We ran PBEsol ΔSCF on r2SCAN+rVV10 geometries on an Al atom (bonded to 3 C, and to N of the surface) of intact adsorbed AlEt3 on TiN(111), with a full layer of NH in the places of the next N (coverage 1.08 per nm²) (remark: not checked against measurements; an idealized termination; the hole is probably overscreened in this small cell) and found that its core-level Al 2p3/2 binding-energy shift (relative to Al bonded to 3 C in gaseous AlEt3, after adding the adsorbate-free surface's work function) is -3.93 eV.

When an Al atom (bonded to 3 I) of gaseous aluminium triiodide (AlI3) (isolated gas-phase molecule) is calculated with all-electron r2SCAN ΔSCF on r2SCAN+rVV10 geometries (remark: its lab check passed, but lacked some of these elements), the ΔBE(Al 2p3/2) vs. gas-phase AlCl3 (reference Al bonded to 3 Cl) is -0.92 eV.

When a surface Al atom (bonded to 5 O; 2.4 Å below the adsorbate-free surface's top heavy atom) beside intact adsorbed PH3 on bare amorphous Al2O3 substrate (surface coverage 0.90 nm⁻²) is calculated with HSE06 ΔSCF on r2SCAN+rVV10 geometries (remark: its lab check passed, but had no case like this; one small patch, and a learned potential made the glass), the Al 2p3/2 CLS relative to the substrate component is 0.26 eV.

We ran HSE06 ΔSCF on r2SCAN+rVV10 geometries on an Al atom (bonded to O and 2 C, and to O of the surface) of intact adsorbed AlMe2(OiPr) on bare monoclinic HfO2(-111) (coverage 0.76 per nm²) (remark: not checked against measurements) and found that its Al 2p3/2 core-level shift relative to Al bonded to O and 2 C in gas-phase AlMe2(OiPr) is -1.21 eV.

We ran r2SCAN ΔSCF on r2SCAN+rVV10 geometries on a surface Al atom (bonded to 6 Ni and 4 Al, and to Cl and W of the adsorbate; 0.1 Å above the adsorbate-free surface's top heavy atom) beside intact adsorbed WCl6 on clean (110) surface of NiAl (surface coverage 1.08 nm⁻²) (remark: its lab check passed, but had no case like this; partly dissociated, with a bond stretched by over 18%; may be in another magnetic state; at best metastable, as a reacted form is lower) and found that its Al 2p3/2 CLS relative to the substrate component is 0.39 eV, its Al 2p3/2 CLS in the initial-state approximation, relative to the substrate peak is 0.45 eV and its relaxation contribution to the Al 2p3/2 chemical shift with respect to the substrate peak is -0.06 eV.